Simulation summary

We ran DD-RSH-CAM with spin-orbit coupling on In$_{2}$Ti$_{2}$O$_{7}$ (space group No. 227) and found that its offset of the lowest direct gap above the band gap calculated with DD-RSH-CAM is 0.27 eV. When MoO2(NO3)2 (space group P21/c) is calculated with DD-RSH-CAM with spin-orbit coupling, the offset of the lowest direct gap above the band gap calculated with DD-RSH-CAM is 0.00 eV. We ran DD-RSH-CAM with spin-orbit coupling on ZnAlON (space group No. 26) and found that its offset of the lowest direct gap above the band gap calculated with DD-RSH-CAM is 0.48 eV. We ran DD-RSH-CAM with spin-orbit coupling on BiAuO2 (space group P21/m) and found that its offset of the lowest direct gap above the band gap calculated with DD-RSH-CAM is 0.61 eV. We ran DD-RSH-CAM with spin-orbit coupling on Sc$_{4}$SeS$_{5}$ (space group No. 12) and found that its offset of the lowest direct gap above the band gap calculated with DD-RSH-CAM is 0.00 eV. When Mg7Al22O40 (space group Cm) is calculated with DD-RSH-CAM, the offset of the lowest direct gap above the band gap calculated with DD-RSH-CAM is 0.00 eV. When α-bismuth niobate is calculated with DD-RSH-CAM with spin-orbit coupling, the offset of the lowest direct gap above the band gap calculated with DD-RSH-CAM is 0.02 eV. We ran DD-RSH-CAM with spin-orbit coupling on CuVO3 (space group C2/c) and found that its offset of the lowest direct gap above the band gap calculated with DD-RSH-CAM is 0.10 eV. When Ca$_{3}$GaAs$_{3}$ (space group No. 62) is calculated with DD-RSH-CAM with spin-orbit coupling, the offset of the lowest direct gap above the band gap calculated with DD-RSH-CAM is 0.00 eV. We ran DD-RSH-CAM with spin-orbit coupling on In$_{3}$AsSe$_{6}$ (space group No. 2) and found that its offset of the lowest direct gap above the band gap calculated with DD-RSH-CAM is 0.51 eV. We ran DD-RSH-CAM with spin-orbit coupling on Cu$_{2}$GaBSe$_{4}$ (space group No. 82) and found that its offset of the lowest direct gap above the band gap calculated with DD-RSH-CAM is 0.00 eV. We ran DD-RSH-CAM with spin-orbit coupling on InSiTe3 (space group P-31m) and found that its offset of the lowest direct gap above the band gap calculated with DD-RSH-CAM is 0.38 eV. We ran DD-RSH-CAM with spin-orbit coupling on Li$_{2}$SnTeO$_{6}$ (space group No. 34) and found that its offset of the lowest direct gap above the band gap calculated with DD-RSH-CAM is 0.00 eV. We ran DD-RSH-CAM with spin-orbit coupling on lanthanum gallium garnet (space group No. 230) and found that its offset of the lowest direct gap above the band gap calculated with DD-RSH-CAM is 0.00 eV. When Cs$_{2}$PbBr$_{6}$ (space group No. 225) is calculated with DD-RSH-CAM with spin-orbit coupling, the offset of the lowest direct gap above the band gap calculated with DD-RSH-CAM is 0.00 eV. When AgZn$_{2}$GaO$_{4}$ (space group No. 31) is calculated with DD-RSH-CAM with spin-orbit coupling, the offset of the lowest direct gap above the band gap calculated with DD-RSH-CAM is 0.03 eV.